[DFT-HSE06] orthorhombic La2AsSe in Pmmn: density of states within about 0.4 eV of the Fermi level = 0.336 states/eV per atom
[r2SCAN+D3(BJ)] trigonal SbS in P-3m1, on the lattice of BiS: density of states within about 0.4 eV of the Fermi level = 0.114 states/eV per atom
[optB86b-vdW] trigonal V3WTi2C6 in P-3m1, on the lattice of Ta3WTi2C6: density of states within about 0.4 eV of the Fermi level = 0.540 states/eV per atom
[DFT-PBEsol] Pu2C3-type Y2C3, +2.4% uniaxial strain along [001], other dimensions held: density of states within about 0.4 eV of the Fermi level = 0.360 states/eV per atom, energy relative to the unstrained cell = 5.139 meV/atom, uniaxial stress, positive in tension = 5.930 GPa
[optPBE-vdW] orthorhombic Co5GaC2 in Immm, +1% biaxial strain in the (001) plane: density of states within about 0.4 eV of the Fermi level = 0.858 states/eV per atom, largest spin moment on one atom = 0.810 μB
[GAM] trigonal CSe2 in P-3m1: density of states within about 0.4 eV of the Fermi level = 0.566 states/eV per atom
[rSCAN] tetragonal BaTa7O9 in P4/mmm: density of states within about 0.4 eV of the Fermi level = 0.190 states/eV per atom
[DFT-PBEsol] W3MoCu2Ru10 in P4/mmm: density of states within about 0.4 eV of the Fermi level = 0.924 states/eV per atom
[DFT-HSE06] orthorhombic Fe3CuPtNi7 in Pmmm: density of states within about 0.4 eV of the Fermi level = 0.263 states/eV per atom, spin polarisation near the Fermi level = -28.38 %, largest spin moment on one atom = 3.580 μB
[DFT-r2SCAN] hexagonal ZrCr6Ge6 in P6/mmm, -0.75% uniaxial strain along [0001]: density of states within about 0.4 eV of the Fermi level = 0.738 states/eV per atom, energy relative to the unstrained cell = 0.975 meV/atom, uniaxial stress, positive in tension = -2.988 GPa
[DFT-r2SCAN] monoclinic MnTiVSe4 in Cm, spins parallel (remark: doubtful: the run may have ended in a false, metastable or unconverged electronic or spin state): density of states within about 0.4 eV of the Fermi level = 0.615 states/eV per atom, spin polarisation near the Fermi level = 12.24 %
[DFT-r2SCAN] NiAg7 in Fm-3m: density of states within about 0.4 eV of the Fermi level = 0.351 states/eV per atom, shear modulus (Hill average) = 35.62 GPa, Young's modulus (Hill average) = 96.76 GPa, elastic constant C11 = 174.1 GPa, elastic constant C12 = 65.92 GPa, elastic constant C13 = 101.5 GPa
[MGGAC] monoclinic Zr2WTiTe8 in C2/m, -1.5% biaxial strain in the (100) plane: density of states within about 0.4 eV of the Fermi level = 0.498 states/eV per atom
[DFT-r2SCAN] hexagonal MnFe6Ge6 in P6/mmm, +1% uniaxial strain along [11-20]: density of states within about 0.4 eV of the Fermi level = 0.452 states/eV per atom, spin polarisation near the Fermi level = -21.50 %, largest spin moment on one atom = 3.949 μB, energy relative to the unstrained cell = 0.881 meV/atom, uniaxial stress, positive in tension = 2.171 GPa
[DFT-PBEsol] orthorhombic Ag2ZnSnS2Te2 in Aem2: density of states within about 0.4 eV of the Fermi level = 0.323 states/eV per atom, energy relative to the Fmm2 order = 39.79 meV/atom
[DFT-PBEsol] tetragonal Mg4GaPb in P4/mmm: density of states within about 0.4 eV of the Fermi level = 0.352 states/eV per atom
[DFT-r2SCAN] tetragonal CrPt2Ag in P4/mmm: density of states within about 0.4 eV of the Fermi level = 0.548 states/eV per atom, shear modulus (Hill average) = 74.38 GPa, Young's modulus (Hill average) = 195.7 GPa, largest spin moment on one atom = 2.954 μB, Poisson's ratio (Hill average) = 0.316, longitudinal speed of sound in a polycrystal = 4.288 km/s
[DFT-PBEsol] Pd3Pt3Si8 in P2/m, on the lattice of Pd3Pt3Ge8: density of states within about 0.4 eV of the Fermi level = 0.368 states/eV per atom
[DFT (LDA)] WMo2CrC4 in Pmm2, Pmm2 order with 22% unlike pairs: density of states within about 0.4 eV of the Fermi level = 0.268 states/eV per atom
[mBEEF] orthorhombic Ta6MoCo5 in Immm (remark: not the ground state): density of states within about 0.4 eV of the Fermi level = 0.509 states/eV per atom, spin polarisation near the Fermi level = 39.34 %, largest spin moment on one atom = 1.683 μB
[DFT (LDA)] tetragonal Sr4Ir4Ga2PbGe in I4mm: density of states within about 0.4 eV of the Fermi level = 0.511 states/eV per atom
[DFT-r2SCAN] orthorhombic Nb3Mo2Ru in Cmmm, +0.75% biaxial strain in the (001) plane: density of states within about 0.4 eV of the Fermi level = 0.549 states/eV per atom, energy relative to the unstrained cell = 2.490 meV/atom, mean in-plane stress, positive in tension = 3.456 GPa
[DFT-HSE06] cubic AuSnSb in P2_13, +1% biaxial strain in the (001) plane: density of states within about 0.4 eV of the Fermi level = 0.301 states/eV per atom
[DFT-r2SCAN] hexagonal Lu3Sb2Te in P6_3/mmc: density of states within about 0.4 eV of the Fermi level = 0.306 states/eV per atom